According to PBEsol on HSE06 geometries, the Mg–Cu complex (Mg_Si–Cu_i) in quartz (silicon dioxide) [#154] (charge +2, spin 3/2, about C1 symmetry, nucleus: Mg with 4 O at 1.91 to 1.95 Å, part of the defect, 1.95 Å from the atom with the most spin) has an atomic spin population (Voronoi partitioning) of -0.002 electrons. According to DD-PBE0 on HSE06 geometries, W on Hf's site next to Y on Hf's site in HfZrO4 [Pc] (polar orthorhombic phase, Hf and Zr in alternate (001) planes, charge 0, spin 1/2, about C1 symmetry, nucleus: Zr with 7 O at 2.03 to 2.27 Å, 3.49 Å from the atom with the most spin) (remark: hardly checked against measurements for such a metal; the isotropic part lacks core polarization) has a ⁹¹Zr anisotropic hyperfine coupling constant b (A∥ = a + 2b) of 0.34 MHz. According to optB86b-vdW on r²SCAN geometries, interstitial Ni diffusion in vanadium aluminum carbide [#194] (remark: not checked against measurements) has an in-plane migration barrier, (001) plane of 0.69 eV, an upper limit on the migration energy for diffusion in all three dimensions of 6.10 eV and a transition-state solution energy of Ni, highest saddle, vs. elemental bulk Ni of 2.02 eV. According to PBEsol ΔSCF on r²SCAN+rVV10 geometries, an F atom (bonded to 2 Mo of the surface) of reacted ClF3 (split into Cl (on Mo) and 3 × F (on Mo)) on Mo(110) with one threefold-site O atom per two top-layer Mo atoms (2×1 periodicity) (adsorbate coverage of 0.89 per nm²) (remark: not checked against measurements; other products may be lower) has a ΔE_B(F 1s) + Φ(adsorbate-free surface), relative to the average over 3 F bonded to Cl in gaseous ClF3 of -3.77 eV. According to DLPNO-CCSD(T)/CBS//B3LYP-D4 plus ωB97M-V/SMD solvation, the aqueous cleavage of the Si-O bond of Si(OH)3-OH by OH⁻ (4 further explicit waters, etchant at 1 mol/L, associative path) (remark: this method missed its lab check) has a ΔG_RC relative to isolated reactants (T = 25 °C) of -8.9 kJ mol⁻¹, a G_rel of the 1st TS (forming Si–O bond, 25 °C, zero at separated reactants) of 42.0 kJ mol⁻¹, a Gibbs free energy change for forming the intermediate adduct from the separated reactants at 25 °C of 9.6 kJ mol⁻¹, a ΔG_TS2 relative to the free reactants (Si-O breaking, T = 25 °C) of 40.2 kJ mol⁻¹ and a Gibbs free energy of the product complex relative to the separated reactants at 25 °C of -10.1 kJ mol⁻¹. At the r²SCAN+rVV10 level, F2 adsorbed on GaN(0001), with NH2 on three in four of the top Ga atoms and NH3 on the rest (coverage 0.95 per nm², intact) (remark: the slab has an unscreened polarization field; at best metastable, as a reacted form is lower in r2SCAN+rVV10) shows a net Bader charge of the adsorbate of -0.08 e and a vacuum level shift upon adsorption of 0.25 eV. At the HSE06 level, C_Si near the SiO2/4H-SiC polar-face interfaces (model 3) (1.6 Å into the 4H-SiC from interface 2, the C face, (000-1), of 4H-SiC against SiO2, at a site bonded to 4 C, Fermi level at the VBM of 4H-SiC, against graphite and Si) (remark: one site in one model; includes a wider rearrangement of the stack; not checked against measurements) shows a formation energy, charge state -2 of 8.41 eV. At the r²SCAN ΔSCF on r²SCAN+rVV10 geometries level, an N atom (bonded to 2 C and Hf; N-C 1.45 to 1.46 Å, N-Hf 2.06 Å) of intact adsorbed Hf(NEtMe)4 on bare Cu(111) surface (adsorbate coverage of 0.67 per nm²) (remark: its lab check passed, but had no case like this; the hole is probably overscreened in this small cell; a charge-transfer final state, so the main line may lie higher) shows a BE(N 1s) relative to the Fermi edge with single-line experimental calibration of 397.93 eV. At the PBEsol on rescaled r²SCAN geometries level, an extra O atom in amorphous Ti42Si8N50 (mean over cells, most stable site half filled in equilibrium with ideal triplet O2 gas) (remark: not checked against measurements; the glass itself settled at a site, which makes this unsure; a most stable site has a host atom moved to another place, and a lower one may have been missed; a learned potential made the glass) shows a decimal logarithm of the gas-phase pressure in bar at 25 °C of -152.6, a decimal logarithm of the gas-phase pressure in bar at 100 °C of -120.0 and a decimal logarithm of the gas-phase pressure in bar at 400 °C of -62.4. At the rev-vdW-DF2 level, the reaction Rh(cod)(Cp)* → Rh(cyclo[CCHCHCHCH])(cod)* + H* on Rh(211) precovered with 1.1 (Cp) per nm² (1.78 nm² cell, cod: 1,5-cyclooctadiene) (remark: this method missed its lab check on clean surfaces' barriers) shows a transition-state level on the energy profile, with the gas-phase reactant as zero of -2.14 eV and a transition-state energy relative to that on the clean surface, both referenced to the gas phase of 0.55 eV. At the HISS level, the W–O complex (W_In–O_i) in IGZO [#10] (ordered-cation cell, In site, coordination number 6 (O), d_avg = 2.19 Å, M = 1 μB (q = +2), M = 0 μB (q = +1), metastable at q = +1) (remark: one charge is never the lowest (negative U)) shows a mass-weighted atomic displacement between the relaxed +2 and +1 charge states of 5.05 amu^½ Å and a peak atomic displacement for the +2/+1 charge-state pair of 0.24 Å. According to r²SCAN, the B–H complex (B_In–H_i) in zinc blende indium(III) phosphide (charge +1, C3v symmetry, local vibrational mode: the 5th highest of 10, mostly of atoms other than the defect's H and B) has a squared amplitude of the normalized mass-weighted eigenvector on a P atom 1.97 Å from the defect B, largest of 3 such values of 0.30, a kinetic energy fraction of the mode localized on the 2nd largest contributor of the 3 P neighbors at 1.97 Å from the defect B of 0.30, a fraction of the mode's kinetic energy on a P atom 1.97 Å from the defect's B atom (3rd largest fraction among 3 such atoms) of 0.30 and a proportion of the vibrational mode's kinetic energy localised on the boron of the defect of 0.03. According to r²SCAN on HSE06 geometries, the C–F complex (C_O–F_O) in bixbyite indium(III) oxide (charge 0, spin 1/2, about C1 symmetry, nucleus: In with 5 O at 2.18 to 2.21 Å and 1 C at 2.33 Å, 2.33 Å from the atom with the most spin) (remark: this charge is never the stable one; the isotropic part lacks core polarization) has an indium-115 isotropic HFC constant of 291 MHz and a ¹¹⁵In dipolar hyperfine coupling T (A∥ = A_iso + 2T) of 34.1 MHz. At the HSE06//r²SCAN+rVV10 level, the clean hexagonal La2O3(0001) surface after substitution of 3.3 O nm⁻² by 2 F each (cell area 1.20 nm²) (remark: a rebuilt layer, which a real surface needn't reach) shows a shift of the vacuum level from the unmodified surface, relative to the potential deep in the slab of -0.42 eV. At the r²SCAN on HSE06 geometries level, Lu on Hf's site next to Ti on Hf's site in monoclinic HfO2 [P21/c] (charge 0, spin 1/2, about C1 symmetry, nucleus: O with 1 Ti at 1.82 Å, 1 Hf at 2.19 Å and 1 Lu at 2.24 Å, 2.58 Å from the atom with the most spin) (remark: the sign means little, as η is near 1) shows a quadrupolar coupling constant χ of oxygen-17 of -2.15 MHz. At the r²SCAN level, Te-substituted GaP (F-43m, 3.12% Te occupancy on the P site, 7.7×10²⁰ cm⁻³) (neutral dopants arranged periodically, fixed undoped r2SCAN cell, without spin-orbit interaction) (remark: not checked against measurements) shows a Fermi energy referenced to the CBM (RBA, dopant-free host, same electron density) of 0.215 eV and a g(E_F) of the undoped host in the rigid-band model at equal electron concentration of 6.6e+21 per eV per cm³.